{"compound": "(101) surface of α-cristobalite SiO2 with 4.9 Q³ silanols/nm²", "system": "band of the bend of OH bonded to Si (mixed with the Si-O stretch of OH bonded to Si; motion of the slab's own bonds; the lower in wavenumber of 2 such; one mode per cell) at the reacting site before the step O-SiMe3* + Sn(NMe2)4 → O-Sn(NMe2)3* + SiMe3(NMe2) (earlier: SiMe3(NMe2) binds at O-H and loses NMe2 as HNMe2), supercell cross-section 1.6 nm²", "method": "PBEsol", "remark": "not checked against measurements", "infrared intensity (per cell, field normal to the surface) [km/mol]": 5.1}